r2SCAN meta-GGA run on Si vacancy with added 2 H near the interface of SiO2 on 4H-SiC(11-20), distance 2.3 Å from interface 1 into 4H-SiC (remark: one site in one model; the same calculation in HSE06 missed its lab check) finished: defect level (-1/-2) above EV of 4H-SiC = 1.96 eV